Simulation summary

the first transition state in the aqueous cleavage of the In-As bond of In(OH)2(H2O)-AsH2 (a cluster model of InAs) by acetic acid (3 further explicit waters, etchant at 1 mol/L, a path on which the metal first binds the new group; at this point: In-O forms) was studied in B3LYP-D4/C-PCM, where its unsigned wavenumber of the imaginary mode equals 72 1/cm.

Within ωB97X-D3(BJ), the gas-phase protonolysis TS for SiHFI2 + HF → SiF2I2 + H2 (singlet path) is found to have an imag. freq. (abs. value) of 1102 1/cm, a r_Si–H (extra reactant–reactant bond) of 1.78 Å, a Mayer bond order of the additional Si–H bond between the two reactants of 0.21 and a Hirshfeld partial charge summed over the first reactant's atoms of 0.03 e.